PBEsol ΔSCF on r2SCAN+rVV10 geometries predicts that a surface O atom (bonded to H and 3 Hf; donating an H bond to Cl; 2.5 Å below the adsorbate-free surface's top heavy atom) beside intact adsorbed SiMeCl3 on amorphous HfO2 surface at a coverage of 6.7 OH per nm² (coverage 0.84 per nm²) (remark: its lab check passed, but had no case like this; one small patch, and a learned potential made the glass; at best metastable, as a reacted form is lower; a bond of the surface opens) has an O 1s core-level binding energy (CLBE, from the surface's pre-adsorption vacuum level, aligned to one measured peak) of 536.71 eV and a XPS chemical shift of O 1s from the substrate component of 2.19 eV. r²SCAN predicts that a freestanding 0.74-nm-diameter nanowire oriented along the [001] direction of Cu3Al [Pmmn] (with the a axis shorter than b, 16 atoms per repeat, as Al4Cu12) has a mean change in bond length after relaxation, relative to the as-cut structure of -1.5 % and a maximum transverse internuclear separation d_max in the wire of 6.4 Å. r2SCAN with HSE06 band edges + a hydrogenic model with r2SCAN's band mass predicts that Y on Zn's site in MgZnO2 [Pmc21] (an ordered alloy, in the growth that favours it most, with chemical potentials relative to the elements of -4.76 eV for Y and 0 eV for Zn) (remark: the host itself is unstable; the chemical potentials are unsure; not checked against measurements) has a formation energy (charge 0, Fermi level at VBM) of 1.94 eV. r2SCAN with half a core hole gives an O atom (neighbours In at 2.19 Å (which has 6 O), In at 2.20 Å (6 O), In at 2.24 Å (6 O), In at 2.36 Å (6 O), In at 2.46 Å (6 O)) in amorphous In-Ga-Zn-O (In:Ga:Zn = 4:1:1) (defect-free, quenched sample 6, 1 eV broadening, energy scale calibrated to ZnO's measured peak) (remark: such values missed their lab check; a learned potential made the glass) a rising-edge energy at 0.25 Mb in the O K-edge absorption spectrum of 531.80 eV, a centroid energy of the O K-edge absorption spectrum between 528 and 548 eV of 538.07 eV, an O K-edge XAS peak position (1st of 2 peaks) of 534.1 eV and an O K-edge absorption peak energy (2nd of 2 peaks) of 537.9 eV. HSE06 ΔSCF on r2SCAN+rVV10 geometries predicts that an F atom (in C5HF6O2; bonded to C; one of 6 alike) of reacted hexafluoroacetylacetone (enol) (split into C5HF6O2 (on Y) and H (on O)) on hydroxylated (111) surface of bixbyite-type Y2O3 with a bridging OH coverage of 3.1 nm⁻² (coverage 0.52 per nm²) (remark: not checked against measurements; other products may be lower) has a F 1s binding energy shift with respect to F bonded to C in Hhfac vapor, average of 6 like atoms of -1.53 eV. r²SCAN gives an O atom (bonded to 1 In and 2 Ga; 2.67 Å from the defect) at an O vacancy with one H 2.3 Å away (charge -1; as H on metal; the missing O was bonded to 1 In and 3 Ga; the metals nearest to the vacant site are Ga at 1.6 Å, Ga at 1.7 Å, Ga at 2.3 Å, In at 2.7 Å and Ga at 3.3 Å) in a-InGaO (In:Ga = 1:2) (remark: not checked against measurements; a learned potential made the glass; metals trap two of the electrons, and in HSE06 such forms are almost never as stable as charge +1; without the cell's charged background, about 0.2 eV higher per unit of positive charge; with the core hole its sign may differ) an initial-state contribution to the O 1s binding energy shift from the average over O atoms in the defect-free film of -0.27 eV and an initial-state oxygen 1s core-electron binding energy minus that of the same atom without the defect of -0.49 eV. rev-vdW-DF2 gives Co(CO)3(NO)_ad on the mixed Al–Co termination of CoAl(110) already covered by Co adatoms at an areal density of 17.6 nm⁻² (0.91 nm² cell) (remark: it may split as it lands) a shortest Co-Co bond length at the adsorbate/surface interface of 2.35 Å, a minimum adsorbate–surface C–Co distance of 1.88 Å, a minimum adsorbate–surface O–Co distance of 1.98 Å, a minimum adsorbate–surface N–Co distance of 1.79 Å, a r_max(Co–C), adsorbate-internal bonds of 1.92 Å and a r_max(C–O), adsorbate-internal bonds of 1.29 Å. r²SCAN gives GaAs (F-43m) with P replacing 3.12% of the As atoms (6.9×10²⁰ cm⁻³) (periodic array of neutral dopants, at the undoped r2SCAN lattice, no spin-orbit coupling) (remark: the same calculation in HSE06 missed its lab check) a calculated energy gap change due to doping, between the band edges of host character of 0.010 eV. r2SCAN-D4//ωB97X-D3(BJ) gives the gas-phase ion-pair formation e⁻ + Hf(OMe)3(OSiMe3) → Hf(OMe)2(OSiMe3)⁺ (rearranged) + OCH3⁻ + e⁻ (remark: not checked against measurements) a thermodynamic threshold energy at 0 K of 9.12 eV. r²SCAN predicts that a phosphorus substitutional on silicon neighboring a beryllium substitutional on silicon (PSi–BeSi) in 4H-silicon carbide [P63mc] (4H polytype, charge 0, C1 symmetry, local vibrational mode: the 2nd highest of 3, mainly a stretch of C-Be, in a phonon gap) has a squared amplitude of the normalized mass-weighted eigenvector on a C atom 1.84 Å from the defect Be of 0.51, a fraction of the mode's kinetic energy localized on the defect's Be atom of 0.11, a squared amplitude of the normalized mass-weighted eigenvector on a C atom 1.78 Å from the defect P of 0.05, a squared amplitude of the normalized mass-weighted eigenvector on a C atom 1.83 Å from the defect P of 0.02 and a squared amplitude of the normalized mass-weighted eigenvector on a C atom 1.81 Å from the defect Be of 0.02. HSE06 on r2SCAN geometries gives interstitial F at the perfect screw dislocation in gallium(III) arsenide (GaAs) [F-43m] (Burgers vector 1/2⟨110⟩, line along ⟨110⟩, core structure: glide set, reconstructed with a double period, one defect per 16.0 Å of line) (remark: not checked against measurements) a thermodynamically stable defect charge state at the core, midgap Fermi level of 1 e, an equilibrium charge state q in the bulk for EF = E_VBM + Eg/2 of -1 e and a charge transition level ε(+1/-1) in the bulk, relative to the VBM of 0.23 eV. r2SCAN molecular dynamics predicts that the Mo primary knock-on atom (PKA) in molybdenum(IV) sulfide (MoS2) (2H polytype, bonded to 6 S, 150-atom cell at 0 K, at r2SCAN+rVV10's lattice, kicked along [0.69 0.31 -1 -0.51], 31° from pointing at a bonded neighbour, on a line that passes 1.2 Å from the S atom 2.1 Å ahead, one trajectory after a recoil of 22.6 eV) has a potential energy increase ΔU with respect to the ideal lattice after 764.12 fs of 11.88 eV. r2SCAN+rVV10//rev-vdW-DF2 predicts that MoO2Cl2* → MoOCl2* + O* on Mo(321) precovered with 5.4 Al/nm² (1.11 nm² cell) (remark: the same calculation in rev-vdW-DF2 missed its lab check on clean surfaces' barriers) has a transition-state energy referenced to the vapour-phase reactant of -5.15 eV and a transition-state energy relative to that on the clean surface, both referenced to the gas phase of 1.42 eV. r2SCAN ΔSCF on r2SCAN+rVV10 geometries predicts that an O atom (bonded to H and C; donating an H bond to O) of intact adsorbed 2,2,6,6-tetramethyl-3,5-heptanedione (enol) on (0001) face of ruthenium with 25% of its hcp hollows filled by oxygen in a 2×2 superstructure (coverage 0.57 per nm²) (remark: its lab check passed, but had no case like this) has an O 1s core-level binding energy relative to EF (calibrated against one experimental peak) of 532.76 eV. binary-encounter-Bethe (BEB) theory on G0W0 levels//ωB97X-D3(BJ) predicts that gaseous ZnH(CF3) (name: hydrido(trifluoromethyl)zinc) (remark: not checked against measurements) has an E(σ_max) for electron-impact ionization of 114 eV. r2SCAN ΔSCF on r2SCAN+rVV10 geometries gives a Ta atom (bonded to 5 Cl, and to 2 N of the surface) of intact adsorbed TaCl5 on bare AlN(10-10) (coverage 1.08 per nm²) (remark: not checked against measurements; partly dissociated, with a bond stretched by over 18%; at best metastable, as a reacted form is lower; less sure for a transition metal in a compound) an initial-state part of BE(Ta 4f7/2) − BE(4f7/2 of Ta bonded to 5 Cl in TaCl5 gas) of -0.69 eV. optB88-vdW on rev-vdW-DF2 geometries predicts that an ordered monolayer of the amine C8H19N (R-NH2 → RNH2*, R = octyl) on clean Ir(111) single-crystal surface (3.93 molecules per nm², 1 per cell) (remark: not checked against measurements; a thicker slab probably binds a little more strongly) has an energy of reaction per attached molecule starting from the unfunctionalised substrate and the gas (negative if downhill) of -2.02 eV. r2SCAN-D4//ωB97X-D3(BJ) predicts that the gas-phase dissociative ionization e⁻ + Pt(OH)(acac) → Pt(OH)⁺ + acac + 2 e⁻ (acac: acetylacetonato) (remark: not checked against measurements) has a thermodynamic threshold energy at 0 K of 12.88 eV. binary-encounter-Bethe (BEB) theory on G0W0 levels//ωB97X-D3(BJ) predicts that gaseous SnMe2F (name: fluorodimethyltin) (remark: not checked against measurements) has an electron-impact ionisation rate coefficient for Maxwellian electrons at kT = 2 eV of 3.5e-16 m³/s, an electron-impact ionisation rate coefficient for Maxwellian electrons at kT = 3 eV of 2.5e-15 m³/s, an electron-impact ionisation rate coefficient for Maxwellian electrons at kT = 5 eV of 1.6e-14 m³/s and an electron-impact ionisation rate coefficient for Maxwellian electrons at kT = 10 eV of 8e-14 m³/s. LAK on r2SCAN geometries predicts that an O atom (bonded to 3 In; 1.82 Å from the defect) at interstitial H (charge -1; as a hydroxyl; nearest metals In at 2.5 Å, In at 2.6 Å, In at 2.6 Å, In at 2.8 Å and In at 2.9 Å) in amorphous In-Zn oxide (In:Zn = 5:1) (remark: such values missed their lab check; a learned potential made the glass; it may ionize in a larger cell; metals trap two of the electrons, and in HSE06 such forms are almost never as stable as charge +1) has a ¹⁷O quadrupole coupling C_Q (eQV_zz/h) of 3.44 MHz. r2SCAN ΔSCF on r2SCAN+rVV10 geometries gives a Ti atom (in C6H18N3Ti; bonded to 3 N, and to O of the surface) of the adsorbed product of the step O-H* + Ti(NMe2)4 → O-Ti(NMe2)3* + HNMe2 on hydroxylated (111) surface of bixbyite-type In2O3 with a bridging OH coverage of 3.4 nm⁻² (coverage 0.56 per nm²) (remark: not checked against measurements; the product may have lower forms; less sure for a transition metal in a compound) a core-level Ti 2p3/2 binding-energy shift (relative to Ti bonded to 4 N in gaseous Ti(NMe2)4) of -0.11 eV, an initial-state part of the Ti 2p3/2 shift (relative to Ti bonded to 4 N in gaseous Ti(NMe2)4) of 0.61 eV and a final-state (screening) part of the Ti 2p3/2 shift (relative to Ti bonded to 4 N in gaseous Ti(NMe2)4) of -0.72 eV. transition-state theory on RPBE//r2SCAN+rVV10 predicts that the reaction CH2* → CH* + H* (decomposition of an adsorbed fragment; the group's H moves to a surface Si atom that is two bonds from its site) bridging the two atoms of one dimer (Si and Si) on Si(001)-(2×1), bare except at the reaction site (2.36 nm² cell) (remark: r2SCAN+rVV10 missed its lab check on barriers) has a decadic logarithm of the kinetic constant for passing over the barrier, k in s⁻¹, at 400 °C of -1.6, a decadic logarithm of the kinetic constant for passing over the barrier, k in s⁻¹, at 600 °C of 1.8, a decadic logarithm of the kinetic constant for passing over the barrier, k in s⁻¹, at 800 °C of 3.9 and a decadic logarithm of the kinetic constant for passing over the barrier, k in s⁻¹, at 1000 °C of 5.4. r2SCAN molecular dynamics gives the recoil ejection of Ge from the surface of bare rutile-type GeO2(110) (kick along the outward normal to the Ge atom, which has 5 Ge-O bonds to the surface and lies 1.48 Å below the highest atom, 1.07 nm² cell at 0 K) (remark: not checked against measurements) an estimated outward kinetic energy of the ejected Ge atom after a recoil of 15.68 eV of 0.26 eV and an estimated outward kinetic energy of the ejected Ge atom after a recoil of 21.47 eV of 6.25 eV. harmonic transition-state theory on rev-vdW-DF2 predicts that the reaction Co(Me-amd)2* → Co(CH3NC(CH3)NCH2)(Me-amd)* + H* on Co/Si-terminated CoSi(100) precovered with 2.6 N(CH3)2 per nm² (1.56 nm² cell, Me-amd: N,N'-dimethylacetamidinate) (remark: this method missed its lab check on clean surfaces' barriers; may be too fast, as any rise to the separated fragments isn't counted) has a log10 kf(200 °C) in s⁻¹ of 4.3, a log10 kf(300 °C) in s⁻¹ of 6.0, a log10 kf(400 °C) in s⁻¹ of 7.1 and a log₁₀ of the reaction probability per gas-surface collision at 300 °C, without blocking by the layer of 0.0. r2SCAN+rVV10 predicts that one H2O molecule in vitreous GeSe2 (at one cell's bottleneck, in a ring of 10 Ge and 10 Se atoms, centred 2.46 Å from the nearest atom of the undisturbed glass, closest contact H to Se 2.33 Å) (remark: a learned potential made the glass; one of the path's saddles is unconfirmed, so the barrier may be too low) has a hop distance over the barrier of 3.2 Å, a maximum net host-atom displacement Δr_max for the jump of 0.4 Å, a barrier height of that single hop above the higher of its two minima, at coarser numerical settings of 0.06 eV and a ΔE‡ for that one hop from the deeper to the shallower site (coarser settings) of 0.43 eV. BEEF-vdW on rescaled rev-vdW-DF2 geometries predicts that B in a subsurface interstitial site below the N-terminated (10-11) face of TaN in the ε phase (1.2 B atoms/nm², most stable site up to 2.15 Å deep) (remark: the same calculation in rev-vdW-DF2 missed its lab check on pure metals; metastable, as a structure with a displaced host atom lies over 1 eV lower) has a B absorption energy E_abs referenced to gas-phase BH3 − 3/2 H2 (negative values are exothermic) of 1.52 eV and an energy difference ΔE with respect to B at the surface adsorption site of 1.69 eV. r²SCAN predicts that an O atom (bonded to 1 In, 1 Ga and 1 Zn; 3.32 Å from the defect) at an O vacancy holding one H (charge -1; as H on metal; the missing O was bonded to 1 In and 2 Ga; nearest metals In at 1.8 Å, Ga at 1.8 Å, Ga at 2.4 Å, Ga at 3.2 Å and Ga at 3.3 Å) in amorphous In-Ga-Zn oxide (In:Ga:Zn = 1:4:1) (remark: such values missed their lab check; a learned potential made the glass; metals trap two of the electrons, and in HSE06 such forms are almost never as stable as charge +1) has a ¹⁷O quadrupole coupling C_Q (eQV_zz/h) of 5.14 MHz and a quadrupole asymmetry parameter η of 0.15. r²SCAN gives substitutional Ge on the Ni site in amorphous Ni50Ta50 (mean over sites) (remark: not checked against measurements; a learned potential made the glass; only 2 sites gave a value) a substitutional defect formation energy (bulk Ge and bulk Ni reservoirs) of -0.14 eV. rev-vdW-DF2 gives an ordered monolayer of the thiol C11H24OS (R-SH → RS* + H*, R = 11-hydroxyundecyl, H* on a surface anion) on bare GaN(10-10) (4.06 molecules per nm², 2 per cell) (remark: this kind of calculation missed its lab check) a monolayer thickness (top atom of the uncoated surface to top atom of the molecules, excluding H) of 12.4 Å. ωB97X-V gives the reactant complex of the gas-phase abstraction Ru(C6H6)(chd) + O → Ru(cyclo[CH2CHCHCHCHCH])(C6H6) + OH (triplet; chd: 1,3-cyclohexadiene) a r_C–H (bond cleaved in the reaction) of 1.10 Å, a C-H Mayer bond order (bond broken by the reaction) of 0.94, a separation of the oxygen and hydrogen atoms between which the reaction forms a bond of 4.17 Å and a Mayer bond order of the new O–H bond made by the reaction of 0.00. ωB97M-V//ωB97X-D3(BJ) gives the gas-phase dissociation Co(MeCp)(C4H6)⁺ → Co(MeCp)⁺ + 1,3-C4H6 (ligand: butadiene) (remark: not checked against measurements; the double hybrid and the other functionals disagree) a 0 K dissociation energy of 2.53 eV. harmonic transition-state theory on rev-vdW-DF2 predicts that the reaction Rh(acac)(cod)* → Rh(cyclo[CCH2CH2CHCHCH2CH2CH])(acac)* + H* on Rh(211) precovered with 11.2 H per nm² (1.78 nm² cell, acac: acetylacetonate, cod: 1,5-cyclooctadiene) (remark: this method missed its lab check on clean surfaces' barriers; may be too fast, as any rise to the separated fragments isn't counted) has a log10 kf(200 °C) in s⁻¹ of 11.7, a log10 kf(300 °C) in s⁻¹ of 12.0, a log10 kf(400 °C) in s⁻¹ of 12.2 and a log₁₀ of the reaction probability per gas-surface collision at 300 °C, without blocking by the layer of 0.0.